Calculated properties

NiGe (P4/nmm, No. 129), biaxial ε$_∥$ = -3%, (110) plane
functional: PET-MAD-S 1.6 (machine-learned potential)
lowest Γ-point phonon frequency excluding acoustic modes (imaginary reported as negative): 100.7 cm^-1

VCuAl2 (P4/mmm)
functional: HISS
lowest Γ-point phonon frequency excluding acoustic modes (imaginary reported as negative): 190.9 cm^-1

CsLiHfBr4Cl2 (C2)
functional: DFT-PBEsol
lowest Γ-point phonon frequency excluding acoustic modes (imaginary reported as negative): 24.60 cm^-1
relative permittivity ε$_r$ (electronic contribution, averaged over directions): 2.995
long-wavelength index of refraction (isotropic average): 1.731

NaBC (P6$_3$/mmc, No. 194)
functional: r2SCAN+D3(BJ)-ATM
lowest Γ-point phonon frequency excluding acoustic modes (imaginary reported as negative): 165.0 cm^-1
relative permittivity ε$_r$ (electronic contribution, averaged over directions): 7.780
long-wavelength index of refraction (isotropic average): 2.789